1. Ca2TaIr4Si3 (P-4m2), neutral Si vacancy (4-fold site), 30-atom cell: r2SCAN average outward displacement of the defect's nearest neighbors 0.150 Å, maximum host-atom displacement Δr_max 0.161 Å
2. monoclinic Mg2 S3 Se1 Zn2 (Pm), neutral missing Mg atom (VMg) (next to 4 S), 32-atom simulation cell: r2SCAN average outward displacement of the defect's nearest neighbors 0.005 Å, maximum host-atom displacement Δr_max 0.099 Å
3. Fr2AgBiCl6 (Fm-3m), neutral Cl vacancy, 30-atom cell: r2SCAN average outward displacement of the defect's nearest neighbors -0.083 Å, maximum host-atom displacement Δr_max 0.346 Å
4. In5AlP4Sb2 (Pmm2), neutral P vacancy (site 1 of 3), 24-atom cell: r2SCAN average outward displacement of the defect's nearest neighbors -0.269 Å, maximum host-atom displacement Δr_max 0.860 Å
5. rhombohedral Bi2 Ca1 O6 Zr1 (R3), neutral Zr-on-Bi antisite defect (ZrBi) (site 2 of 2), 30-atom simulation cell: HSE06 average outward displacement of the defect's nearest neighbors -0.342 Å, maximum host-atom displacement Δr_max 0.723 Å
6. tetragonal Ir1 Rh1 Ta1 Zn1 (I-4m2), neutral missing Ta atom (VTa), 32-atom simulation cell: r2SCAN average outward displacement of the defect's nearest neighbors -0.030 Å, maximum host-atom displacement Δr_max 0.108 Å
7. tetragonal Co2 Nb1 Ru4 Ta1 (P4/mmm), neutral missing Ru atom (VRu), 32-atom simulation cell: r2SCAN average outward displacement of the defect's nearest neighbors -0.011 Å, maximum host-atom displacement Δr_max 0.072 Å
8. tetragonal Ir2 Pt1 Rh1 (P4/mmm), neutral Rh-on-Ir antisite defect (RhIr), 32-atom simulation cell: r2SCAN average outward displacement of the defect's nearest neighbors 0.004 Å, maximum host-atom displacement Δr_max 0.009 Å
9. monoclinic Pt1 S1 Te1 (P2_1/m), neutral missing Pt atom (VPt), 24-atom simulation cell: PBEsol average outward displacement of the defect's nearest neighbors 0.066 Å, maximum host-atom displacement Δr_max 0.337 Å
10. orthorhombic Ge5 La1 (Immm), neutral missing La atom (VLa), 24-atom simulation cell: r2SCAN average outward displacement of the defect's nearest neighbors -0.055 Å, maximum host-atom displacement Δr_max 0.288 Å
11. monoclinic As3 In5 S3 (Pm), neutral missing S atom (VS) (2-fold site), 33-atom simulation cell: r2SCAN average outward displacement of the defect's nearest neighbors -0.320 Å, maximum host-atom displacement Δr_max 0.421 Å
12. La2PTe (R-3m), neutral Te vacancy, 28-atom cell: r2SCAN average outward displacement of the defect's nearest neighbors -0.004 Å, maximum host-atom displacement Δr_max 0.039 Å
13. In8Te2Se3S3 (Pm), neutral S vacancy (site 2 of 3), 32-atom cell: r2SCAN+D3(BJ) average outward displacement of the defect's nearest neighbors -0.188 Å, maximum host-atom displacement Δr_max 0.532 Å
14. triclinic As6 B1 Ga1 In4 (P1), neutral Ga-on-In antisite defect (GaIn) (site 4 of 4), 36-atom simulation cell: r2SCAN average outward displacement of the defect's nearest neighbors -0.139 Å, maximum host-atom displacement Δr_max 0.165 Å
15. monoclinic Mo4 S1 Se6 Te1 (Pm), neutral missing Mo atom (VMo) (site 4 of 4), 24-atom simulation cell: r2SCAN+D3(BJ) (remark: doubtful: the cell, or its vacuum, may be too small for this result) average outward displacement of the defect's nearest neighbors 0.028 Å, maximum host-atom displacement Δr_max 0.472 Å
16. monoclinic Nb1 S3 Se5 W3 (Cm), neutral missing W atom (VW) (site 1 of 3), 24-atom simulation cell: r2SCAN+D3(BJ) (remark: doubtful: the cell, or its vacuum, may be too small for this result) average outward displacement of the defect's nearest neighbors 0.027 Å, maximum host-atom displacement Δr_max 0.438 Å
17. monoclinic Br2 Hf1 I2 (P2/c), neutral missing Br atom (VBr), 30-atom simulation cell: r2SCAN+D3(BJ) average outward displacement of the defect's nearest neighbors 0.722 Å, maximum host-atom displacement Δr_max 0.762 Å
18. cubic Al1 In7 (Fm-3m), neutral missing In atom (VIn) (next to 2 Al and 10 In), 32-atom simulation cell: r2SCAN average outward displacement of the defect's nearest neighbors -0.102 Å, maximum host-atom displacement Δr_max 0.173 Å
19. SrYCr2O8 (I-4m2), neutral O vacancy (site 2 of 2), 36-atom cell: PBEsol average outward displacement of the defect's nearest neighbors 0.189 Å, maximum host-atom displacement Δr_max 0.403 Å
20. tetragonal Al3 Au4 Ga1 Sr2 (P-4m2), neutral missing Sr atom (VSr), 30-atom simulation cell: r2SCAN average outward displacement of the defect's nearest neighbors -0.035 Å, maximum host-atom displacement Δr_max 0.162 Å
21. tetragonal Pd1 Sb3 Zr2 (P-4m2), neutral Zr-on-Sb antisite defect (ZrSb) (5-fold site), 24-atom simulation cell: r2SCAN average outward displacement of the defect's nearest neighbors 0.160 Å, maximum host-atom displacement Δr_max 0.198 Å
22. CaAuF4 (I4/mcm), neutral Au vacancy, 24-atom cell: r2SCAN average outward displacement of the defect's nearest neighbors 0.071 Å, maximum host-atom displacement Δr_max 0.219 Å
23. monoclinic Al1 Ga2 N3 (Pm), neutral missing N atom (VN) (site 4 of 6), 48-atom simulation cell: HSE06 average outward displacement of the defect's nearest neighbors -0.015 Å, maximum host-atom displacement Δr_max 0.056 Å
24. monoclinic Co6 Ni1 Si7 (C2/m), neutral missing Co atom (VCo) (site 1 of 3), 28-atom simulation cell: PBEsol average outward displacement of the defect's nearest neighbors -0.065 Å, maximum host-atom displacement Δr_max 0.101 Å